Computed values

Within HSE06 hybrid DFT, a defect pair of a nitrogen monovacancy and a substitutional indium impurity at the gallium site in wurtzite GaN (P6<sub>3</sub>mc) (charge +2, spin 1/2, about Cs symmetry, nucleus: Ga with 4 N at 1.92 to 2.01 Å, 5.19 Å from the atom with the most spin) (remark: rough, as it's sensitive to the k-mesh; the isotropic part lacks core polarization) is found to have an A<sub>iso</sub>(⁶⁹Ga) of 17.5 MHz and a ⁶⁹Ga anisotropic hyperfine parameter b (A∥ = a + 2b) of 1.56 MHz.

Within r²SCAN on HSE06 geometries, a defect pair of a substitutional chlorine impurity at the oxygen site and a substitutional beryllium impurity at the gallium site in monoclinic Ga<sub>2</sub>O<sub>3</sub> (charge +1, spin 1/2, on the Ga site with 4 O at a mean 1.84 Å and the O site with 3 Ga at a mean 1.91 Å, about C1 symmetry, nucleus: Ga with 4 O at 1.82 to 1.88 Å, 3.27 Å from the atom with the most spin) (remark: the isotropic part lacks core polarization; in a test radical the isotropic part was over 25% off the all-electron value) is found to have an A<sub>iso</sub>(⁶⁹Ga) of -40.6 MHz and a ⁶⁹Ga anisotropic hyperfine parameter b (A∥ = a + 2b) of 0.74 MHz.